First-principles data

AlAs/GaP<sub>0.6875</sub>As<sub>0.3125</sub> heterojunction, coherently strained to (001)-oriented GaAs<sub>0.75</sub>P<sub>0.25</sub> by HSE06 + SOC → conduction-band offset (second layer minus the first layer) 0.233 eV, valence-band offset (first layer minus the second layer) -0.307 eV, calculated E<sub>g</sub>(first layer) 1.888 eV, calculated E<sub>g</sub>(second layer) 1.814 eV
Co<sub>2</sub>Si on β-Ga<sub>2</sub>O<sub>3</sub>(010) by r²SCAN with HSE06 band edges (remark: this method failed its lab check) → electron injection barrier 0.76 eV, hole injection barrier 3.43 eV
KAuO<sub>2</sub>(010) [Pmmm] deposited on BaPdS<sub>2</sub>(110) [Cmcm] by r²SCAN+rVV10 → ideal work of separation 0.73 J/m2, minimum atom–atom distance between film and substrate 3.01 Å, interface dipole -1.37 eV
GeTe(110) [Fm-3m] on Pr<sub>2</sub>O<sub>2</sub>Te(103) [I4/mmm] by r²SCAN+rVV10 with HSE06 band edges (remark: 4f levels left out) → valence-band offset (film minus the substrate) 0.58 eV, conduction-band offset (film minus the substrate) -1.39 eV
IrSn<sub>2</sub> on Si(110) by r²SCAN with HSE06 band edges (remark: this method failed its lab check) → electron injection barrier 0.63 eV, hole injection barrier 0.49 eV
WSeS on ZrSSe by r²SCAN+rVV10 with HSE06 band edges (remark: this method failed a lab check: barrier for holes) → valence-band offset (bottom layer minus the top layer) -0.397 eV
crystalline Nb<sub>3</sub>Mo gate electrode on amorphous HfSiO<sub>4</sub>, with 7 O/nm² at the interface by r²SCAN with HSE06 band edges (remark: a learned potential made the glass; doubtful) → hole injection barrier 4.231 eV
Sb(01-15) [R-3m] deposited on La<sub>2</sub>Si<sub>2</sub>O<sub>7</sub>(100) [P2<sub>1</sub>/c] by r²SCAN+rVV10 (remark: this method failed a lab check: work of separation) → ideal work of separation 0.33 J/m2
PtSb on GaN(000-1) by r²SCAN with HSE06 band edges (remark: this method failed its lab check) → electron injection barrier 1.82 eV, hole injection barrier 1.33 eV
BaTiO<sub>3</sub>(11-20) [R3m] on LaVO<sub>4</sub>(010) [P2<sub>1</sub>/c] by r²SCAN+rVV10 with HSE06 band edges → valence-band offset (film minus the substrate) 0.96 eV, conduction-band offset (film minus the substrate) -0.50 eV
Co<sub>2</sub>Si(100) [Pnma] deposited on Zn<sub>3</sub>P<sub>2</sub>(001) [P4<sub>2</sub>/nmc] by r²SCAN+rVV10 (remark: this method failed a lab check: work of separation) → ideal work of separation 3.02 J/m2
NbPtSi on AlGaN2(0001) by DFT (r2SCAN) → specific interfacial energy 2.05 J/m2
YPd<sub>3</sub> on GaN(10-10) by r²SCAN with HSE06 band edges (remark: this method failed its lab check) → electron injection barrier 0.99 eV, hole injection barrier 2.17 eV
amorphous La<sub>0.9</sub>Ti<sub>0.1</sub>O<sub>1.55</sub> gate dielectric on GaN by DFT (r2SCAN) (remark: a learned potential made the glass) → dielectric layer mass density 6.003 g/cm^3, insulator ε<sub>∞</sub> 4.311
Hf on Ge(111) by r²SCAN with HSE06 band edges → electron injection barrier 0.60 eV, hole injection barrier 0.05 eV [observed: Hf on Ge: Schottky barrier for electrons 0.64 eV (300 K, n-type, highest reported value)]
C2/c Cu6Sn5(100) on P-4m2 AlInAs2(100) [zincblende (110)] by r²SCAN+rVV10 (remark: this method failed a lab check: work of separation) → ideal work of separation 1.23 J/m2